Computed values

compound, case, theory, remark, "core-level N 1s binding energy (from the vacuum level of the adsorbate-free surface, calibrated to one measured line) [eV]", core-level N 1s binding-energy shift (relative to the substrate's own line) [eV]
"amorphous Si3N4 (NH2: 4.3 nm⁻², NH: 4.3 nm⁻²)", "surface N atom (bonded to 2 H and Si, and to Cl of the adsorbate; 0.9 Å below the adsorbate-free surface's top heavy atom) beside intact adsorbed Cl2, θ = 0.86 nm⁻²", HSE06 ΔSCF on r2SCAN+rVV10 geometries, "its lab check passed, but had no case like this; one small patch, and a learned potential made the glass; the surface is metastable, as it has a lower form", 403.27, 2.20